First-principles data

MgZnO2 [C2/m] by HSE06 => theoretical band gap 4.03 eV; vs experiment: Mg0.5Zn0.5O (alloy): band gap = 4.5 eV (film, metastable solid solution)
rock salt YN [Fm-3m] by r2SCAN => theoretical band gap 0.58 eV; vs experiment: band gap = 1.5 eV
barium scandium gold oxide (Ba2ScAuO6) [Fm-3m] by HSE06 => theoretical band gap 3.10 eV
In5Ga2P5As2 [R3m], biaxial ε∥ = +1.5%, (0001) plane by PBEsol (remark: doubtful: the gap is so narrow that the bands may be crossed or inverted) => theoretical band gap 0.12 eV